r2SCAN+rVV10 run on Cs3TaS4 in Cmc21 finished: formation energy from the elements = -1.51 eV per atom
DFT-r2SCAN run on SrRuNbO6 in P-31m, #162 finished: formation energy from the elements = -2.38 eV per atom
DFT-r2SCAN run on B9O in C2/m, #12 finished: formation energy from the elements = -0.51 eV per atom
r2SCAN+rVV10 run on LiSbO2 in C2/c, #15 finished: theoretical energy gap = 2.26 eV